First-principles data

[r²SCAN+rVV10] C18H18O in P2_1: me* = 7.30 mₑ
[r²SCAN] Pd5HgS in P4/mmm: formation energy per atom = -0.2 eV atom⁻¹
[r²SCAN] Ca2Co2Rh3B4 in Fmmm: volume-normalized absorption cross section of a small nanosphere in water (400–700 nm) = 18 μm²/μm³, volume-normalized absorption cross section of a small nanosphere in water (700–1350 nm) = 5.4 μm²/μm³
[r²SCAN+rVV10] ordered Sr0.25Ca0.75Te in Cmmm: B/G = 1.54, compressional wave velocity = 4.09 km/s, transverse sound velocity = 2.41 km/s, Debye velocity = 2.67 km/s, Debye temperature θD = 248 K, κph,min = 0.48 W/(m·K)
[r²SCAN] SrRuPF in P4/nmm: Fermi-level DOS projected onto Sr 4d orbitals (per eV per Sr atom) = 0.11, Fermi-level DOS projected onto Ru 4d orbitals (per eV per Ru atom) = 0.54, Fermi-level DOS projected onto P 3p orbitals (per eV per P atom) = 0.20, Fermi-level DOS projected onto F 2p orbitals (per eV per F atom) = 0.007
[r²SCAN] Mg2NiGa in P63/mmc: zz component of the Mg electric-field-gradient tensor in its principal axis system = -0.33 ×10²¹ V/m², magnesium electric field gradient (EFG) asymmetry parameter = 0.00, size of the Mg NMR quadrupolar coupling CQ = 1.58 MHz, highest nuclear quadrupole resonance frequency of magnesium = 0.474 MHz, zz component of the Ni electric-field-gradient tensor in its principal axis system = -0.73 ×10²¹ V/m², nickel electric field gradient (EFG) asymmetry parameter = 0.00
[r²SCAN+rVV10 shifted to the HSE06 gap] BaLaAgS3 in C2/m: long-wavelength refractive index = 2.41, optical dielectric constant = 5.82, RI at 589 nm = 2.60, double refraction at long wavelengths = 0.027, Δn at 589 nm = 0.092, E_onset (direct absorption, α = 1/μm) = 2.50 eV
[r²SCAN] La3Co2Zn3 in Cmcm: Zn 3d electron count per atom (filled states) = 9.9, centroid of the occupied Zn 3d PDOS (EF = 0) = -7.27 eV